{"formula": "underdense amorphous InGaZnO₄ of density 5.53 g/cm³", "case": "O atom (neighbours Zn at 1.91 Å (which has 3 O), Ga at 1.93 Å (4 O), Zn at 2.12 Å (4 O), In at 2.26 Å (5 O); 2.48 Å from the defect) at an O vacancy (charge +2; the missing O was bonded to 2 In and 1 Zn; nearest metals In at 2.2 Å, In at 2.4 Å, Zn at 2.6 Å, Zn at 3.7 Å and Zn at 3.7 Å), 1 eV broadening, energy scale calibrated to ZnO's measured peak", "xc": "r2SCAN with a full core hole", "remark": "such values missed their lab check; a learned potential made the glass", "oxygen K-edge XAS onset (0.25 Mb cross-section threshold) [eV]": 532.12, "O K-edge XAS centroid (528–548 eV) [eV]": 538.28, "photon energy of the 1st of 2 absorption maxima at the oxygen K edge [eV]": 535.1, "O K-edge absorption peak energy (2nd of 2 peaks) [eV]": 539.2}
{"formula": "OH2 on Se's site in free-standing monolayer 2H-WSe2", "xc": "HSE06 hybrid DFT", "remark": "the same atoms are lower as another defect; not checked against measurements", "formation energy when neutral (from O2 gas, H2 gas and solid Se) [eV]": 0.42}
{"formula": "O atom adsorbed on Rh(111) precovered with 1.9 methylcyclopentadienyl (MeCp) groups per nm²", "case": "1.57 nm² cell", "xc": "rev-vdW-DF2", "remark": "this method missed its lab check on clean surfaces", "formation energy relative to H₂O(g) and H₂(g) [eV]": 0.22}
{"formula": "an As vacancy with added O near the interface of Al2O3 on Ga-terminated GaAs(001)", "case": "1.7 Å into the GaAs from interface 1, the upper cation-terminated (001) face of GaAs against Al2O3", "xc": "r2SCAN meta-GGA", "remark": "one site in one model; the defect moves or rebonds away from this site; includes a wider rearrangement of the stack; a lower state of another sort isn't counted; not checked against measurements", "passivation energy ΔE_pass w.r.t. molecular O₂ at EF − E_VBM = Eg/2 in GaAs (< 0 if exothermic) [eV]": -3.19, "passivation reaction energy (negative if exothermic) from H2O, releasing H2 (Fermi level at mid-gap of GaAs) [eV]": -0.71}
{"formula": "pristine (001) facet of monoclinic-phase ZrO₂", "case": "ordered monolayer of the alcohol C8H18O (R-OH → RO* + H*, R = octyl, H* on a surface anion), 2.48 molecules per nm², 2 per cell", "xc": "rev-vdW-DF2", "number of gauche dihedrals in the tail chains [per cell]": 0, "average number of bonds to the surface [per molecule]": 2, "average O–Zr bond length (molecule–surface) [Å]": 2.17}
{"formula": "the reaction Al(N(CH3)2)2(Me-amd)* → Al(N(CH3)2)2* + Me-amd* on Al/Cu-terminated θ-CuAl2(101)", "case": "Me-amd: N,N'-dimethylacetamidinate", "xc": "harmonic transition-state theory on RPBE//rev-vdW-DF2", "remark": "the surface itself rearranges", "log10 kf(200 °C) in s⁻¹": 10.2, "log10 kf(300 °C) in s⁻¹": 10.9, "log10 kf(400 °C) in s⁻¹": 11.5, "log10 of the reverse reaction rate per site in s⁻¹ at unit coverages and 300 °C": 9.8, "reactive sticking coefficient at 300 °C (log10)": -11.4}
{"formula": "W", "sg": "Im-3m", "case": "randomly placed Nb atoms on W sites, 6.0 per 100 lattice sites", "xc": "DFT (PBEsol)", "Fermi-level DOS per atom [states/(eV atom)]": 0.42}
{"formula": "F-43m BP containing 6.7×10²⁰ cm⁻³ of Si_P defects (1.56% of P sites)", "case": "periodic array of neutral dopants, at the undoped r2SCAN lattice, no spin-orbit coupling", "xc": "TASK on r2SCAN geometries", "remark": "not checked against measurements", "E_VBM − EF of the pure host at equal hole concentration with a homogeneous compensating background charge [eV]": 0.260}
{"formula": "o-HfO₂", "sg": "Pca2₁", "case": "substitutional La impurity at the Hf site adjacent to a substitutional Ta impurity at the Hf site, charge -3, spin 1/2, about C1 symmetry, nucleus: Hf with 7 O at 2.07 to 2.50 Å, 3.05 Å from the atom with the most spin", "xc": "r2SCAN on HSE06 geometries", "remark": "hardly checked against measurements for such a metal; the electron may be partly the host's own; the isotropic part lacks core polarization", "isotropic hyperfine coupling constant of ¹⁷⁷Hf [MHz]": 32.5, "dipolar ¹⁷⁷Hf hyperfine coupling constant T (A∥ = a_iso + 2T) [MHz]": 4.19}
{"formula": "ceria (CeO₂)", "sg": "Fm3̄m", "case": "substitutional Sc impurity at the Ce site, net spin 2 μB at charge +1 and 1 μB at charge 0", "xc": "HISS", "remark": "the same atoms are lower as another defect; such values missed their lab check", "vertical transition energy for radiative electron capture, initial charge state +1 [eV]": 1.53, "vertical defect-to-conduction-band transition energy, initial charge 0 [eV]": 4.11, "vertical emission energy for radiative hole capture at charge state 0 [eV]": 0.16, "vertical valence-band-to-defect transition energy, initial charge +1 [eV]": 2.74}
{"formula": "reaction of the SiGe model cluster GeH(SiH₃)(OH)-SiH₃ with OH⁻ and N(CH₃)₄⁺ in water that breaks the Ge–Si bond", "case": "3 further explicit waters, etchant at 1 mol/L, its parts already together, direct path with no adduct", "xc": "ωB97M-V/C-PCM//B3LYP-D4", "remark": "this method missed its lab check", "ΔG of the reactant complex vs. separated reactants (25 °C) [kJ/mol]": -1.2, "Gibbs energy at 25 °C of transition state 1 (Ge–O formation with Ge–Si scission) with respect to the infinitely separated reactants [kJ/mol]": 73.4, "relative Gibbs energy ΔG of the intermediate (bond cleaved, incoming group bound to the central atom, 25 °C, separated reactants as zero) [kJ/mol]": 52.7, "TS2 free energy referenced to the free reactants (H-transfer step, T = 25 °C) [kJ/mol]": 77.4, "relative free energy of the product complex (PC) at 25 °C, with the sum of the isolated reactants set to zero [kJ/mol]": -0.9}
{"formula": "polar orthorhombic HfO₂ (space group 29) with cation-site Sc at 12.5% and compensating O vacancies on 3.12% of the O sublattice", "case": "(001) film at +2% biaxial strain, one quasi-random Hf28Sc4O62 cell, uniform polarization reversal through the tetragonal structure", "xc": "r2SCAN+rVV10", "remark": "the tetragonal structure is distorted", "mean displacement of the anion sublattice relative to the cation sublattice [Å]": 0.504, "average effective charge carried by an anion during switching [e]": -1.88}
{"formula": "HfZrO₄", "sg": "Pc", "case": "substitutional Y impurity at the Hf site, polar orthorhombic phase, Hf and Zr in alternate (001) planes, charge 0, spin 1/2, about C1 symmetry, nucleus: Zr with 7 O at 2.03 to 2.29 Å, 2.29 Å from the atom with the most spin", "xc": "DD-PBE0 on HSE06 geometries", "remark": "a lower, rearranged state exists; the defect's images may have set the spin's place; the isotropic part lacks core polarization", "axial hyperfine parameter b of ⁹¹Zr (defined by A∥ = a + 2b) [MHz]": -0.61}
{"formula": "the aqueous equilibrium [Zn(C2H7O7P2)(H2O)4]⁺ ⇌ [Zn(C2H6O7P2)(H2O)4] + H⁺", "case": "ligand, in any protonation state: 1-hydroxyethane-1,1-diphosphonate", "xc": "ωB97M-V/SMD//B3LYP-D4 with no outer waters and a literature proton hydration energy", "remark": "this method missed its lab check; the method's mean absolute error on like measurements is 4.1 log units", "acid dissociation exponent at 25 °C": -4.5, "standard reaction free energy ΔG° at 25 °C [kJ/mol]": -25.5}
{"formula": "silicon-rich hydrogenated amorphous silicon nitride (SiN:H) with 13% H (modelled as Si52N56H16)", "case": "one He atom", "xc": "r2SCAN+rVV10", "remark": "not checked against measurements; the glass is a bond-switching model", "median lowest-site insertion energy E_ins (5 cells, free-gas reference, negative = bound) [eV]": -0.02, "ΔE_sol with ZPE (most stable site, relative to the free gas, < 0 if bound, median of 5 cells) [eV]": 0.00}
{"formula": "amorphous mixed oxide of indium, gallium and zinc in the atomic proportions 1:1:4", "case": "O atom (of a hydroxyl; neighbours Zn at 1.97 Å (which has 4 O), Zn at 2.08 Å (5 O), Zn at 2.21 Å (5 O); H at 0.976 Å; 0.98 Å from the defect) at interstitial H (charge +1; as a hydroxyl; nearest metals Zn at 2.4 Å, Zn at 2.5 Å, Zn at 2.5 Å, Zn at 2.7 Å and In at 3.2 Å)", "xc": "r2SCAN with half a core hole", "remark": "such values missed their lab check; a learned potential made the glass", "O K-edge onset energy relative to that of the same atom in the defect-free cell [eV]": 1.89, "change in oxygen K-edge X-ray absorption centroid energy from that of the same atom without the defect [eV]": 1.15}